Task: estimate the HSE06 hybrid DFT result for H_O in alpha-gallium oxide (q = +1).
Answer: on-site spring constant k_min of hydrogen in the most compliant direction 2.6 eV/Å², middle eigenvalue of the on-site force-constant matrix of H 3.6 eV/Å² and largest eigenvalue of the on-site force-constant matrix of H 5.0 eV/Å²

Q: What does ωB97M-V//PBE0-D3(BJ) give for the gas-phase reaction Al(iBu)3 + NH3 → Al(iBu)2(NH2) + isobutane (remark: not checked against measurements)?
A: The ΔH_rxn at 298 K is -100.5 kJ/mol, the reaction free energy at 298 K and 1 bar is -108 kJ/mol, the reaction free energy at 500 K and 1 bar is -116 kJ/mol and the reaction free energy at 700 K and 1 bar is -124 kJ/mol.